First-principles data

crystal & symmetry & system & functional & remark & specific surface energy [J m⁻²] \\
\hline
rhombohedral In$_2$Al$_3$As$_4$Sb & R3m, No. 160 & (11-20) surface, film thickness 4.2 Å & DFT (LDA) & doubtful: it includes the strain energy of another functional's geometry & 0.63 \\